Computed values

Te2SO7 (space group Pmn21) by r²SCAN+rVV10 -> C11 115 GPa, C12 54.3 GPa, C13 27.5 GPa, C22 97.3 GPa, C23 26.1 GPa, C33 40.9 GPa
Mn3Fe (space group Immm) by r2SCAN -> C11 120 GPa, C12 64.9 GPa, C13 74.6 GPa, C22 161 GPa, C23 28.1 GPa, C33 214 GPa